A Ga atom (bonded to 4 O at 1.79 to 1.89 Å) in amorphous InGaZnO<sub>4</sub> cooled from the melt at 270 K/ps (defect-free, quenched sample 7) was studied in LAK on r²SCAN geometries (remark: such values missed their lab check; a learned potential made the glass), where its quadrupole interaction constant C_Q of the ⁷¹Ga nucleus equals -20.1 MHz. Within HSE06 on r²SCAN geometries, a Ga atom (neighbours O at 1.84, 1.98, 1.98 and 2.01 Å; H at 1.60 Å; nearest metal Ga at 2.92 Å; 1.6 Å from the defect) at an O vacancy holding two H (charge 0; as two H on metals; the missing O was bonded to 3 Ga; nearest metals Ga at 1.6 Å, Ga at 1.8 Å, Ga at 2.7 Å, Ga at 2.8 Å and Ga at 3.4 Å) in amorphous Ga<sub>2</sub>O<sub>3</sub> (remark: such values missed their lab check; a learned potential made the glass) is found to have a quadrupole interaction constant C_Q of the ⁷¹Ga nucleus of 4.6 MHz and a quadrupolar asymmetry parameter η<sub>Q</sub> of 0.79.